Calculated properties

thermal atomic layer deposition of Ru on Ru(10-15) from Ru(chd)(CO)<sub>3</sub> and N<sub>2</sub>H<sub>4</sub>, with the metal precursor dosed first (doses: 10 Pa for 2 s then 100 Pa for 10 s, with 5 s purges, chd: 1,3-cyclohexadiene) was studied in a mean-field microkinetic model on rev-vdW-DF2 (worse than guessing on published processes) (remark: this model missed its lab check; every site acts as a step edge in the model; the precursor already loosens a ligand as it lands; the model has no sink for the precursor's carbon, so any that stays limits growth; by-products leave only because the model's crowding weakens their binding; unlimited, CVD-like growth from an endless supply of gas, with solid C favoured), where its net Ru gain per ALD cycle at a substrate temperature of 200 °C equals 1.4 atoms/nm², its net Ru gain per ALD cycle at a substrate temperature of 300 °C equals 2100 atoms/nm² and its net Ru gain per ALD cycle at a substrate temperature of 400 °C equals 3000 atoms/nm².